Computed values

ωB97X-D3(BJ) predicts that gaseous GaCl2(iPr-amd)⁻ (doublet, anion of: dichloro(N,N'-diisopropylacetamidinato)gallium) has a smallest gallium–chlorine internuclear separation (central atom to ligand) of 2.287 Å, a largest Ga–Cl separation between centre and ligand of 2.356 Å, a smallest gallium–nitrogen internuclear separation (central atom to ligand) of 2.010 Å, a largest Ga–N separation between centre and ligand of 2.383 Å, a Cl-Ga-Cl bond angle of 104 ° and a Cl-Ga-N bond angle (min.) of 93 °.